First-principles data

- CuZnCr4O8 (space group I-4m2), +3.6% biaxial strain in the (100) plane: PBEsol (remark: doubtful) strain perpendicular to the (100) plane -3.537 %
- SnCd3HgPd3 (space group Pm, no. 6), +2% (100) biaxial strain: PBE strain perpendicular to the (100) plane -1.522 %
- CoCuSi2 (space group Pmn21), -1.5% biaxial strain in the (100) plane: PBE (remark: doubtful) strain perpendicular to the (100) plane 1.880 %
- AgCuS (space group Cmcm), +0.75% biaxial strain in the (100) plane: PBEsol (remark: doubtful) strain perpendicular to the (100) plane -0.769 %
- LaYNb2O8 (space group P2), +1.5% biaxial strain in the (100) plane: r2SCAN strain perpendicular to the (100) plane -1.145 %
- Al3Cu3Co (space group Imm2, no. 44), +0.75% (100) biaxial strain: PBEsol (remark: doubtful) strain perpendicular to the (100) plane -0.776 %
- Ni2B (space group I4/mcm, no. 140), -2% (100) biaxial strain: PBE (remark: doubtful) strain perpendicular to the (100) plane 2.010 %
- D022-Ga3Ti, -0.8% (100) biaxial strain: PBEsol (remark: doubtful) strain perpendicular to the (100) plane 0.581 %
- Ga3Rb (space group I-4m2, no. 119), +2.4% (100) biaxial strain: PBE strain perpendicular to the (100) plane -1.915 %
- MgH4ZnO4 (space group P2/m, no. 10), -2.4% (100) biaxial strain: PBE+D3(BJ) strain perpendicular to the (100) plane 1.252 %
- SnZrS2Se2 (space group Pm, no. 6), +1.2% (100) biaxial strain: PBE+D3(BJ) (remark: doubtful) strain perpendicular to the (100) plane -1.312 %
- GeSiN2O (space group Cm), -1.6% biaxial strain in the (100) plane: PBE strain perpendicular to the (100) plane 0.789 %